Calculated properties

* HfTiO4 in Pc: PBE V/N 11 A^3/atom
* orthorhombic Si₅CGe₄ in Imm2, (100) face, 7.5 Å film: PBEsol mean nearest-neighbour distance 2.186 Å, extent of the slab's atomic coordinates along the surface normal 6.914 Å, minimum distance between any two atoms 1.810 Å